Calculated properties

hybrid DFT (HSE06) gives Ge on Zr's site next to La on Zr's site in monoclinic ZrO2 in P21/c (in its lowest form at each charge) (remark: the pair may not be bound; not checked against measurements) a lowest principal elastic dipole moment at charge -3 and E$_F$ = E$_v$ (positive sign: defect expands the lattice) of 26.5 eV, a middle eigenvalue of the elastic dipole tensor, charge state -3, E$_F$ at the valence band maximum (positive for lattice expansion) of 28.8 eV and a most positive principal value of the elastic dipole tensor for charge state -3, Fermi level pinned at the VBM (positive for an expansive defect) of 39.3 eV. r2SCAN with a full core hole gives an O atom (neighbours Zn at 1.87 Å (which has 4 O), In at 2.03 Å (4 O), In at 2.08 Å (5 O)) in underdense amorphous InGaZnO$_4$ of density 5.53 g/cm³ (defect-free, melt-quenched sample 6, broadened by 1 eV, energy scale aligned to the experimental peak of ZnO) (remark: not checked against measurements; a learned potential made the glass) an O K-edge XANES peak height (absolute cross section, peak 1 of 4) of 0.92 Mb, an absolute height of the 2nd of 4 peaks in the oxygen K-edge absorption spectrum of 0.79 Mb, an absolute height of the 3rd of 4 oxygen K-edge absorption peaks of 0.46 Mb and a σ$_{peak}$ (O K-edge, peak 4 of 4) of 0.40 Mb. DFT (PBEsol) predicts that wurtzite AlN with 4.17% In and 4.17% Gd on the cation sublattice (cell relaxed to zero stress, single Al$_{44}$In$_2$Gd$_2$N$_{48}$ SQS, lowest-energy polarization inversion path found with no imposed uniformity, 48 f.u.) (remark: not checked against measurements) has a transition-state energy for polarization switching, relative to the initial polar state of 80.7 meV per formula unit. r2SCAN ΔSCF on r2SCAN+rVV10 geometries predicts that a surface Cu atom (bonded to 9 Cu, and to Zn of the adsorbate; 0.1 Å above the adsorbate-free surface's top heavy atom; one of 2 alike) beside intact adsorbed ZnEt2 on Cu(111) (clean surface) (θ = 0.67 nm⁻²) (remark: its lab check passed, but had no case like this; at best metastable, as a reacted form is lower) has a Cu 2p3/2 core-level binding energy relative to E$_F$ (calibrated against one experimental peak) of 932.69 eV, a Cu 2p3/2 binding energy shift relative to the substrate peak of -0.11 eV, a Cu 2p3/2 BE shift from the substrate line (initial-state part only) of -0.14 eV and a final-state relaxation term in BE(Cu 2p3/2) − BE(substrate Cu 2p3/2) of 0.03 eV. r2SCAN+rVV10 with HSE06 band edges predicts that a C substitutional on Zn in tetragonal ordered Mg$_{0.5}$Zn$_{0.5}$Se in P$\bar{4}$m2, no. 115 (alloy with ordered site occupancies) (remark: such peaks were too low in GaN) has a luminescence peak if a centre of charge +1 captures an electron radiatively of 0.73 eV. binary-encounter-Bethe (BEB) theory on G0W0 levels//ωB97X-D3(BJ) gives gaseous ZrCl3 (name: zirconium trichloride) (remark: not checked against measurements) a total electron-impact ionization cross section Q$_{ion}$(10 eV) of 0.204 Å², a total electron-impact ionization cross section Q$_{ion}$(12 eV) of 0.414 Å², a total electron-impact ionization cross section Q$_{ion}$(15 eV) of 2.47 Å², a total electron-impact ionization cross section Q$_{ion}$(20 eV) of 6.22 Å², a total electron-impact ionization cross section Q$_{ion}$(30 eV) of 10.8 Å² and a total electron-impact ionization cross section Q$_{ion}$(50 eV) of 14.2 Å². hybrid DFT (HSE06) predicts that a Ni substitutional on In in tetragonal ordered In$_{0.5}$Al$_{0.5}$P in P$\bar{4}$m2, no. 115 (remark: less sure for a partly filled d or f shell; this method missed its lab check) has an E(0/-1) - E$_{VBM}$ of 0.38 eV, an E$_{CBM}$ - E(0/-1) of 1.89 eV, an E(-1/-2) - E$_{VBM}$ of 1.90 eV and an E$_{CBM}$ - E(-1/-2) of 0.36 eV. harmonic transition-state theory on RPBE//rev-vdW-DF2 gives HCOOH(a) → CHOH(a) + O(a) on Ru(10$\bar{1}$5) precovered with 2.2 trimethylenemethane/nm² (1.35 nm² cell, tmm: trimethylenemethane) (remark: the layer rearranges into a lower form than its reference; the layer has a lower arrangement that the search missed; counts from the reactant's rearranged layer; the search may have missed a lower arrangement of the layer) a log10 of the reverse rate constant in s⁻¹ at 300 °C, per site at unit coverages of 0.1. RPBE//rev-vdW-DF2 predicts that CH$_3$CH(CH$_3$)OH* → CH$_3$CH(CH$_2$)OH* + H* on Rh(111) at a MeCp precoverage of 1.9 nm⁻² (periodic surface cell of 1.57 square nanometres) (remark: it binds differently on the clean surface; the clean surface's cell may differ in width) has a change in transition-state energy from the clean surface, with both energies relative to the gas of 0.53 eV. harmonic transition-state theory on optB88-vdW//rev-vdW-DF2 gives the reaction CH3CH2I* → C2H5* + I* on Ir(111) precovered with 3.1 acac per nm² (1.61 nm² cell, acac: acetylacetonate) (remark: the same calculation in rev-vdW-DF2 missed its lab check on clean surfaces' barriers; the layer has a lower arrangement that the search missed; the layer rearranges into a higher form than its reference, and a lower one may exist; the search may have missed a lower arrangement of the layer; further bonds break past the saddle) a base-10 logarithm of the forward reaction rate constant in s⁻¹ at 200 °C of 0.2, a base-10 logarithm of the forward reaction rate constant in s⁻¹ at 300 °C of 2.2, a base-10 logarithm of the forward reaction rate constant in s⁻¹ at 400 °C of 3.6 and a log10 of the reactive uptake coefficient at 300 °C, excluding site blocking by the layer of -10.2. HSE06 on r2SCAN geometries predicts that a Zn atom (bonded to 4 O; 3.32 Å from the defect) at interstitial H (charge +1; as a hydroxyl; nearest metals Ga at 2.3 Å, Zn at 2.6 Å, Zn at 2.6 Å, Ga at 3.0 Å and Zn at 3.3 Å) in amorphous gallium zinc oxide with an atomic Ga:Zn ratio of 2:1 (remark: such values missed their lab check; a learned potential made the glass; the sign means little, as η is near 1) has a zinc-67 quadrupolar coupling C_Q of 10.7 MHz. RPBE//rev-vdW-DF2 predicts that CH$_3$N(CH$_2$)CH$_3$* dissociation to CH$_3$N(CH)CH$_3$* + H* on the (110) face of Al-terminated D0₂₃ (ZrAl3-type) ZrAl$_3$ (remark: not checked against measurements) has an energy of reaction with all species adsorbed separately of 0.97 eV. r2SCAN ΔSCF on r2SCAN+rVV10 geometries predicts that a Cl atom (bonded to 3 Mo of the surface; one of 3 alike) of reacted SiMeCl3 (split into CH3Si (on Mo) and 3 × Cl (on Mo)) on bare Mo(110) (coverage 0.89 per nm²) (remark: its lab check passed, but had no case like this; other products may be lower) has a Cl 2p3/2 core-level binding energy relative to E$_F$ (calibrated against one experimental peak) of 199.48 eV. optB88-vdW//rev-vdW-DF2 predicts that CH3 adsorbed on Ru/Si-terminated CsCl-type RuSi(110) precovered with 8.2 CH3 per nm² (0.97 nm² cell) (remark: the same calculation in rev-vdW-DF2 missed its lab check on clean surfaces; the surface itself rearranges; the layer rearranges into a higher form than its reference, and a lower one may exist) has a chemisorption or physisorption energy (negative if bound) of -0.94 eV and an adsorption energy penalty vs. the clean surface (positive = weaker binding) of 0.86 eV. RPBE on r2SCAN geometries gives vacancy-mediated migration of Li in orthorhombic Ni$_2$Si (dinickel silicide) in Pnma, no. 62 (substitutional on the Ni site, paired with a Ni vacancy, b < a < c setting) (remark: the same calculation in r2SCAN missed its lab check) a Q at fixed vacancy concentration of 1.11 eV. PBEsol ΔSCF on r2SCAN geometries predicts that a Re substitutional on Mo in molybdenite (moly disulfide) in P6$_3$/mmc, no. 194 (2H polytype, at the measured lattice, charge +1, atom: Mo with 6 S at 2.40 Å, 3.2 Å from the defect) (remark: such values missed their lab check, which had only other elements) has a Mo 3d core-level binding energy shift from the defect-free crystal of 0.46 eV. r2SCAN on HSE06 geometries predicts that a complex of a Sc substitutional on Ga and a Ga monovacancy in wurtzite gallium mononitride (charge -1, spin 1, about Cs symmetry, nucleus: Sc with 4 N at 1.97 to 2.16 Å, part of the defect, 4.56 Å from the atom with the most spin) (remark: transition-metal guests' couplings missed their lab check) has an isotropic component of the ⁴⁵Sc hyperfine interaction of -0.45 MHz and an anisotropic hyperfine constant b of ⁴⁵Sc (A∥ = a + 2b) of 1.08 MHz. HSE06 on r2SCAN geometries predicts that an O atom (bonded to 1 Ga and 3 Zn; 2.85 Å from the defect) at interstitial H (charge -1; as a hydroxyl; nearest metals Zn at 2.3 Å, Zn at 2.3 Å, Ga at 2.4 Å, Zn at 2.4 Å and Zn at 2.6 Å) in amorphous gallium zinc oxide with an atomic Ga:Zn ratio of 1:5 (remark: such values missed their lab check; a learned potential made the glass; it may ionize in a larger cell; metals trap two of the electrons, and in HSE06 such forms are almost never as stable as charge +1) has an oxygen-17 quadrupolar coupling C_Q of 2.94 MHz. DD-r2SCAN predicts that a Mn substitutional on Mg in B1 magnesium monoxide (net magnetization 3 μB (q = +2), 4 μB (q = +1)) (remark: such values missed their lab check) has an E(q = +2, R$_{eq}$ of q = +1) − E(q = +2, R$_{eq}$ of q = +2) of 1.58 eV, a mean number of phonons emitted (Huang–Rhys factor) on relaxing in charge state +2 from the charge +1 geometry of 23, an effective phonon energy ħΩ in charge state +2, along the +2/+1 configuration coordinate of 65 meV, an E(q = +1, R$_{eq}$ of q = +2) − E(q = +1, R$_{eq}$ of q = +1) of 1.80 eV, a mean number of phonons emitted (Huang–Rhys factor) on relaxing in charge state +1 from the charge +2 geometry of 27 and an effective phonon energy ħΩ in charge state +1, along the +2/+1 configuration coordinate of 63 meV. ωB97X-D3(BJ) predicts that the gas-phase protolysis Ti(N(CH3)2)2Cl2 + N2H4 → Ti(N(CH3)2)2(NH2NH)Cl + HCl has a ΔS$_{TS}$ (298 K, 1 bar, singlet, step 1 of 2, vs. separated reactants) of -195.6 J/(mol K) and a zero-point part of the activation enthalpy with respect to the separated reactants in step 1 of the 2-step singlet mechanism of 5.6 kJ mol⁻¹. r2SCAN+rVV10 predicts that a C atom (in C2H5Zn; bonded to 3 H and C) of the adsorbed product of the step O-H* + ZnEt2 → O-ZnEt* + C2H6 on hydroxylated m-HfO$_2$($\bar{1}$11) surface with terminal OH, bridging OH and H$_2$O coverages of 2.3, 2.3 and 2.3 nm⁻² (θ = 0.76 nm⁻²) (remark: the product may have lower forms) has a distance from C to its nearest bonded H neighbour of 1.09 Å, a longest C–H bond length of 1.10 Å, a carbon–carbon bond length of 1.53 Å and a height relative to the topmost heavy atom of the surface before adsorption of 1.3 Å. PBEsol (partly with r2SCAN force constants) + T-matrix and Boltzmann transport predicts that Ga on Zn's site in zinc-blende ZnSe in F-43m (charge +1, no free-carrier scattering, 1e20 defects/cm³) (remark: the same calculation in r2SCAN missed its lab check on dopants that give free carriers; the defect's scattering is probably a little low) has a lattice thermal conductivity at 300 K with defect scattering from force-constant changes only of 17.2 W m-1 K-1. LAK on r2SCAN geometries gives an O atom (bonded to 4 In at 2.12 to 2.31 Å) in amorphous oxide with a metal composition of In:Ga:Zn = 3:1:1 (defect-free quenched configuration #7) (remark: such values missed their lab check; a learned potential made the glass) an oxygen-17 quadrupolar coupling C_Q of 3.02 MHz. DFT (PBEsol) predicts that the band of the antisymmetric deformation of CH3 bonded to Si (6 modes per cell) at the reacting site before the step O-SiMe3* + GaMe3 → O-GaMe2* + SiMe4 (earlier: SiMe3(NMe2) binds at O-H and loses NMe2 as HNMe2) on Q³ α-cristobalite SiO$_2$(101) surface (4.9 SiOH nm⁻²) (slab model with a cell area of 1.6 nm²) (remark: such values missed their lab check in r2SCAN+rVV10) has a harmonic band position averaged over modes with intensities as weights of 1388 cm-1.